Computed values

the gas-phase dissociation BMe2(AsH3) → BMe2 + AsH3 was studied in B2GP-PLYP-D3(BJ)//ωB97X-D3(BJ) (remark: not checked against measurements; the neutral has a lower form), where its bond dissociation energy at 0 K equals 0.47 eV.

the reaction RuF(CO)$_{4}$(g) → Ru(CO)$_{4}$(g) + F(g) was studied in B2GP-PLYP-D3(BJ)//ωB97X-D3(BJ) (remark: not checked against measurements), where its bond dissociation energy at 0 K equals 3.20 eV.

Within PBE0-D3(BJ)//ωB97X-D3(BJ), the gas-phase dissociation nBuNH2 → CH3CH2CH2CHNH2 + H (parent molecule: butylamine) (remark: not checked against measurements) is found to have a bond dissociation energy at 0 K of 3.71 eV.

Within CCSD(T)//ωB97X-D3(BJ), the gas-phase dissociation SiH(NMe2) → Si(NMe2) + H (remark: not checked against measurements) is found to have a bond dissociation energy at 0 K of 3.22 eV.

the gas-phase dissociation HfCp2(OMe)2 → HfCp2(OMe) + OCH3 was studied in PBE0-D3(BJ)//ωB97X-D3(BJ) (remark: not checked against measurements), where its bond dissociation energy at 0 K equals 4.08 eV.

Within B2GP-PLYP-D3(BJ)//ωB97X-D3(BJ), the reaction ReOF(g) → ReF(g) + O(g) (remark: not checked against measurements; a ground state's spin is unsure) is found to have a bond dissociation energy at 0 K of 6.82 eV.

Within ωB97M-V//ωB97X-D3(BJ), the gas-phase dissociation MeOH → OCH3 + H (parent molecule: methanol) (remark: not checked against measurements) is found to have a bond dissociation energy at 0 K of 4.34 eV.

the gas-phase dissociation MnH2 → MnH + H was studied in PBE0-D3(BJ)//ωB97X-D3(BJ) (remark: not checked against measurements; a ground state's spin is unsure), where its bond dissociation energy at 0 K equals 2.87 eV.